Computed values

[HSE06] red lead (Pbam), +0.5% biaxial strain in the (001) plane: electron effective mass m* = 0.47 m_0
[GLLB-SC] Sn2BiScSe2S3 (Cm), +1.2% biaxial strain in the (001) plane: electron effective mass m* = 0.25 m_0
[rVV10] C8H6S2 (P21/c), -0.75% uniaxial strain along [001]: electron effective mass m* = 2.67 m_0
[rev-vdW-DF2] PdO2F2 (P-1), +0.8% biaxial strain in the (100) plane: electron effective mass m* = 2.08 m_0
[PBEsol] ordered AlP0.75As0.25 (R3m): electron effective mass m* = 0.32 m_0
[PBEsol] ordered Mg0.4Cd0.6Se0.8Te0.2 (Imm2): electron effective mass m* = 0.11 m_0
[TASK] sodium chloride (R3m): electron effective mass m* = 0.53 m_0
[rSCAN] ordered Mg0.5Cd0.25Zn0.25O (P3m1), -1.2% biaxial strain in the (0001) plane: electron effective mass m* = 0.30 m_0